[r2SCAN+rVV10] InGa3P4 (P-4m2), on the lattice of InAl3P4 (remark: doubtful): average electron effective mass = 0.20 m_e
[r2SCAN+rVV10] tungsten diselenide (WSe2) (P-6m2): average electron effective mass = 0.53 m_e
[PBEsol] Ca2CO4 (Pnma): average electron effective mass = 0.80 m_e
[r2SCAN] Sr4Ca2SnGeSe8 (C2/m), +3.6% shear strain between [001] and [010] (remark: doubtful): average electron effective mass = 0.33 m_e
[PBEsol] Pb3Ge2O7 (R-3c): average electron effective mass = 0.82 m_e
[HSE06+D3] HP1-SiS2 (P21/c), -3.6% uniaxial strain along [001]: average electron effective mass = 0.71 m_e
[optB86b-vdW] C2H8ClN5O (P-1), -3% [001] uniaxial strain (remark: doubtful): average electron effective mass = 4.36 m_e
[LDA] InBiS (C2/m): average electron effective mass = 0.10 m_e